Compound, Case, Theory, Remark, "Transition-state level on the energy profile, with the gas-phase reactant as zero [eV]"
reaction Ru(cymene)(chd)* → Ru(chd)* + cymene* on Ru(0001) precovered with 5.0 H per nm², "1.59 nm² cell, chd: 1,3-cyclohexadiene, cymene: p-cymene", rev-vdW-DF2, this method missed its lab check on clean surfaces' barriers; the search may have missed a lower arrangement of the layer; any barrier to entering the layer is left out; DFT didn't follow the whole path, -0.67
HCOOH* → HCOO* + H* on Ir(111) precovered with 3.9 CO/nm², simulation cell of 1.03 nm² in the surface plane, rev-vdW-DF2, this method missed its lab check on clean surfaces' barriers; any barrier to entering the layer is left out, -0.20